Simulation summary

[GGA-PBE] RuNi2Si6 [P-3m1], +4.5% shear strain between [11-20] and [1-100]: calculated band-gap energy = 0.00 eV